{"compound": "Sc2SiAs", "space_group": "Cmcm", "method": "r²SCAN", "ratio of absorption cross-section to particle volume for a small sphere suspended in water at wavelengths of 400 to 700 nm [μm²/μm³]": 12, "ratio of absorption cross-section to particle volume for a small sphere suspended in water at wavelengths of 700 to 1350 nm [μm²/μm³]": 5.7}
{"compound": "Sc6Mg5Al", "space_group": "#65", "method": "r²SCAN", "ratio of absorption cross-section to particle volume for a small sphere suspended in water at wavelengths of 400 to 700 nm [μm²/μm³]": 23, "ratio of absorption cross-section to particle volume for a small sphere suspended in water at wavelengths of 700 to 1350 nm [μm²/μm³]": 6.0}